## brucite-type H2CoO2, -1% biaxial strain in the (0001) plane
r2SCAN+rVV10 results
remark: doubtful: the average over energy may be far from the value at the Fermi level itself, and can even change the other way
mean density of states in a window of roughly ±0.2 eV centred on EF: 0.987 states/eV per atom

## AuCuSn2 (P-3m1), +3% uniaxial strain along [0001], other dimensions held
optB88-vdW results
mean density of states in a window of roughly ±0.2 eV centred on EF: 0.355 states/eV per atom
mean Fermi speed: 10.87 10⁵ m/s
uniaxial tensile stress (negative in compression): 3.488 GPa

## antiperovskite Sc3AlN
DFT-LDA results
mean density of states in a window of roughly ±0.2 eV centred on EF: 0.437 states/eV per atom
isotropic shear modulus μ (Hill approximation): 96.61 GPa
Young's modulus (Voigt–Reuss–Hill average): 230.4 GPa
C11: 263.6 GPa
C12: 55.53 GPa
C44: 91.96 GPa
measured: Young's modulus 249 GPa (cubic)

## Ta (Im-3m)
GGA-PBE results
mean density of states in a window of roughly ±0.2 eV centred on EF: 1.352 states/eV per atom
mean Fermi speed: 5.863 10⁵ m/s

## Ba2PbSnO6 (P4/mmm), -1% uniaxial strain along [110]
r2SCAN+D3(BJ) results
remark: doubtful: the average over energy may be far from the value at the Fermi level itself, and can even change the other way
mean density of states in a window of roughly ±0.2 eV centred on EF: 0.180 states/eV per atom

## PbGe9 (Imm2)
SCAN results
remark: doubtful
mean density of states in a window of roughly ±0.2 eV centred on EF: 0.052 states/eV per atom

## Zr2TiPdSi4 (Pm)
GGA-PBE results
mean density of states in a window of roughly ±0.2 eV centred on EF: 0.595 states/eV per atom

## Y2MnFeO6 (P-6m2)
GGA-PBE results
remark: not the ground state
mean density of states in a window of roughly ±0.2 eV centred on EF: 0.278 states/eV per atom
spin polarisation in the vicinity of the Fermi level: 40.63 %
maximum atom-resolved spin moment: 3.248 μ_B